Simulation summary

We ran BEEF-vdW on monoclinic Mo3Ti5C2N2 (space group No. 5) and found that its DOS within ~0.4 eV of EF is 0.652 states/eV per atom.
We ran DFT-PBEsol on monoclinic Al2In3PSb4 (space group No. 8) and found that its polycrystalline shear modulus in the Voigt-Reuss-Hill approximation is 25.32 GPa, its VRH-averaged elastic modulus E is 65.11 GPa, its Poisson's ratio (Voigt–Reuss–Hill average) is 0.286, its Vickers hardness HV from an empirical formula is 3.823 GPa and its polycrystalline longitudinal elastic wave velocity vl is 4.088 km/s.